Simulation summary

r2SCAN + SOC predicts that gamma2′-AuCd (r2SCAN-relaxed structure, b < a < c) has an areal ballistic conductance for transport normal to the (001) plane of 0.760 ×10¹⁵ S/m², an areal ballistic conductance for transport normal to the (100) plane of 0.801 ×10¹⁵ S/m², an areal ballistic conductance for transport normal to the (010) plane of 0.802 ×10¹⁵ S/m², an areal ballistic conductance for transport normal to the (110) plane of 0.802 ×10¹⁵ S/m², an areal ballistic conductance for transport normal to the (101) plane of 0.798 ×10¹⁵ S/m² and an areal ballistic conductance for transport normal to the (011) plane of 0.780 ×10¹⁵ S/m².